DFT results

formula  symmetry  case  theory  remark  result
TaNb2N3  Immm  -  PBEsol  -  density of states within about 0.2 eV of the Fermi level 0.443 states/eV per atom
PtS  P42/mmc  +0.75% biaxial strain in the (001) plane  r2SCAN  without LO-TO splitting  top optical phonon 471 cm⁻¹